DFT results

We ran DFT (r2SCAN) on rhombohedral In5Ga2P3As4 in R3m, #160 (remark: doubtful: the gap is so narrow that the bands may be inverted) and found that its reciprocal of the direction-averaged inverse hole effective mass is 0.112 m_0. We ran TM on tetragonal ZrSnO4 in I-4m2, #119 (+0.8% biaxial strain in the (001) plane) and found that its computed E_g is 3.24 eV. When cubic LiYPdSi in F-43m, #216 is calculated with PBEsol on HSE06 bands + SOC, the μ_n (directional avg., T = 300 K) is 87.73 cm²/(V s) and the μ_p at 300 K (isotropic average) is 278.2 cm²/(V s). When rhombohedral TiNbC in R-3m, #166 is calculated with DFT (r2SCAN), the near-Fermi-level density of states (DOS, window half-width ≈ 0.2 eV) is 0.606 states/eV per atom, the isotropically averaged Drude plasma energy is 3.460 eV, the intraband plasma energy for polarisation parallel to the basal plane is 3.726 eV, the ħω_p,c is 2.855 eV, the ρ × λ (directional average) is 15.34 10⁻¹⁶ Ω m² and the resistivity–mean free path product in the basal plane is 13.33 10⁻¹⁶ Ω m². When tetragonal BaCu2P4 in I4/mmm, #139 is calculated with BEEF-vdW, the V/N is 19.6 Å3/atom. We ran DFT (r2SCAN) on orthorhombic Ca2MnAg3Ge4 in C222, #21 and found that its ρ is 6.210 g/cc, its mean distance to the closest neighbouring atom is 2.661 Å, its unit cell dimension a is 6.062 Å, its unit cell dimension b is 10.92 Å, its c-axis lattice parameter is 6.051 Å and its average distance between Ag and its 4 nearest neighbours is 2.653 Å. We ran GFN1-xTB (tight binding) on orthorhombic TiSi3C4 in Pmm2, #25 and found that its G_VRH is 89.09 GPa, its aggregate Young's modulus Y (VRH) is 229.8 GPa, its Poisson's ratio from the Hill-averaged bulk and shear moduli is 0.289, its polycrystalline longitudinal elastic wave velocity v_l is 9.544 km s⁻¹ and its shear sound speed (polycrystalline) is 5.195 km s⁻¹. We ran HISS on Pd10ZnAg in C2/m and found that its V/N is 15.0 Å3/atom. We ran hybrid DFT (HSE06) on monoclinic Sn5Se7 in C2/m, #12 and found that its E_form is -0.38 eV per atom. When tetragonal CsCaP in P4/nmm, #129 (at 2 GPa) is calculated with DFT (PBEsol), the lowest q = 0 optical phonon frequency ν_opt (minus sign if imaginary) is 55.22 1/cm, the average high-frequency dielectric constant is 6.206, the static refractive index n(0) averaged over directions is 2.491 and the birefringence (n_e − n_o) is 0.051. We ran DFT (PBEsol) on Ag2AuSn2 in P3m1 (remark: without LO-TO splitting) and found that its highest phonon wavenumber at q = 0 (without LO–TO splitting) is 154 1/cm. We ran DFT-LDA on tetragonal Si2ClF5 in I4mm, #107 (remark: doubtful: it relaxed to a cell whose proportions differ from the given one's by over 8%) and found that its average electron effective mass is 0.83 m_0. We ran hybrid DFT (HSE06) on hexagonal Ti4AuInN2 in P-6m2, #187 and found that its near-Fermi-level density of states (DOS, window half-width ≈ 0.2 eV) is 0.385 states/eV per atom. We ran DFT (r2SCAN) on rhombohedral Al6Pb5 in R-3c, #167 (remark: without LO-TO splitting) and found that its highest phonon wavenumber at q = 0 (without LO–TO splitting) is 289 1/cm. We ran DFT-LDA on half-Heusler HfRhAs and found that its average electron effective mass is 0.21 m_0. We ran DFT (PBEsol) on orthorhombic Ga2AlN2P in Imm2, #44 (+0.8% biaxial strain in the (001) plane) and found that its computed E_g is 0.16 eV. When tetragonal Cs5AuO2S in P4/mmm, #123 is calculated with LAK, the average electron effective mass is 0.99 m_0. When rhombohedral CsRb2Au3Bi2 in R-3m, #166 is calculated with DFT (r2SCAN), the E_form is -0.47 eV per atom. When Hf2ThO3I6 in Cm is calculated with DD-RSH-CAM+SOC, the computed E_g is 1.89 eV. We ran DFT (PBEsol) on triclinic PbHfSe3 in P-1, #2 (remark: doubtful: two programs disagree under PBEsol) and found that its V/N is 27.0 Å3/atom. When rhombohedral SrMg2As2O8 in R-3, #148 is calculated with r2SCAN+D3(BJ), the average high-frequency dielectric constant is 3.043, the static refractive index n(0) averaged over directions is 1.744 and the birefringence (n_e − n_o) is -0.015. When rhombohedral Cu3Sn2S2 in R-3m, #166 is calculated with DFT-LDA, the V/N is 16.5 Å3/atom. We ran BEEF-vdW on tetragonal CaRuCoAs2 in I-4m2, #119 and found that its V/N is 18.3 Å3/atom. We ran DFT-LDA on Ni3AuIn4 in Im-3m and found that its E_form is -0.08 eV per atom.